DFT results

Within rev-vdW-DF2, the band of the symmetric As-H stretch of AsH2 bonded to Ge (one mode per cell) at the reacting site after the step AsH3(g) + H* → AsH2* + H2(g) (at a surface Ge atom) on Ge(111) covered with adsorbed H (A_cell = 1.2 nm²) (remark: the product may have lower forms) is found to have a harmonic wavenumber of 2060 cm-1.